Relaxed structures from a DFT study of a free-standing 1.19 nm thick (101) film of MoSi2 (I4/mmm); 12 atomic layers, both faces Si-terminated and cut 0.99 Å above the next Mo layer, with 7.4 O atoms/nm² adsorbed in an ordered layer on the top face

They can include metastable forms, forms that only their symmetry keeps from distorting, and reference structures, such as a clean host or a free molecule. Many lattices were held, and may come from another functional.

A film (4 Mo, 1 O and 8 Si atoms), relaxed in PBEsol:
13
Lattice="3.2033 0 0 1.6017 4.2253 0 0 0 25.9" pbc="T T F"
Si 3.2 1.196 7.623
Mo 3.2 3.659 8.56
Si 1.599 1.893 9.422
Si 3.2 0.068 10.414
Mo 3.2 2.492 11.473
Si 1.598 0.702 12.39
Si 1.598 3.11 13.364
Mo 3.2 1.298 14.413
Si 3.2 3.733 15.33
Si 1.598 1.958 16.314
Mo 3.2 0.173 17.306
Si 3.2 2.469 18.255
O 3.2 4.041 18.81

A film (4 Mo, 1 O and 8 Si atoms), relaxed in PBEsol:
13
Lattice="3.2033 0 0 1.6017 4.2253 0 0 0 25.9" pbc="T T F"
Si 3.209 1.029 7.693
Mo 3.209 3.488 8.586
Si 1.608 1.728 9.485
Si 1.608 4.14 10.464
Mo 3.209 2.338 11.476
Si 1.608 0.541 12.451
Si 1.608 2.953 13.428
Mo 3.209 1.155 14.398
Si 3.209 3.593 15.4
Si 1.608 1.818 16.409
Mo 3.209 0.046 17.331
Si 3.209 2.514 18.329
O 3.209 1.096 19.137

A film (4 Mo, 1 O and 8 Si atoms), relaxed in r2SCAN:
13
Lattice="3.2033 0 0 1.6017 4.2253 0 0 0 25.9" pbc="T T F"
Si 3.209 1.04 7.672
Mo 3.209 3.501 8.557
Si 1.608 1.738 9.464
Si 1.608 4.145 10.446
Mo 3.209 2.34 11.461
Si 1.608 0.54 12.445
Si 1.608 2.949 13.427
Mo 3.209 1.15 14.4
Si 3.209 3.585 15.41
Si 1.608 1.807 16.429
Mo 3.209 0.029 17.347
Si 3.209 2.505 18.36
O 3.209 1.108 19.168

A film (4 Mo, 1 O and 8 Si atoms), relaxed in PBEsol:
13
Lattice="3.2033 0 0 1.6017 4.2253 0 0 0 25.9" pbc="T T F"
Si 3.24 1.152 7.669
Mo 3.24 3.611 8.572
Si 1.638 1.849 9.464
Si 0.037 0.032 10.445
Mo 3.24 2.454 11.465
Si 1.638 0.659 12.428
Si 1.638 3.078 13.415
Mo 3.24 1.281 14.37
Si 3.24 3.709 15.407
Si 1.638 1.897 16.348
Mo 3.24 0.115 17.274
Si 3.24 2.507 18.44
O 1.638 3.037 19.139

A film (4 Mo, 1 O and 8 Si atoms), relaxed in r2SCAN:
13
Lattice="3.2033 0 0 1.6017 4.2253 0 0 0 25.9" pbc="T T F"
Si 3.24 1.162 7.647
Mo 3.24 3.625 8.539
Si 1.638 1.861 9.441
Si 0.037 0.04 10.421
Mo 3.24 2.46 11.447
Si 1.638 0.664 12.42
Si 1.638 3.08 13.411
Mo 3.24 1.283 14.368
Si 3.24 3.709 15.415
Si 1.638 1.893 16.362
Mo 3.24 0.108 17.291
Si 3.24 2.498 18.491
O 1.638 3 19.181

A film (4 Mo, 1 O and 8 Si atoms, net moment 0.7 μB), relaxed in r2SCAN:
13
Lattice="3.2033 0 0 1.6017 4.2253 0 0 0 25.9" pbc="T T F"
Si 3.24 1.17 7.651
Mo 3.24 3.631 8.541
Si 1.638 1.867 9.444
Si 0.037 0.044 10.423
Mo 3.24 2.463 11.451
Si 1.638 0.665 12.422
Si 1.638 3.076 13.412
Mo 3.24 1.277 14.377
Si 3.24 3.702 15.42
Si 1.638 1.885 16.352
Mo 3.24 0.104 17.297
Si 3.24 2.501 18.475
O 1.638 2.997 19.171
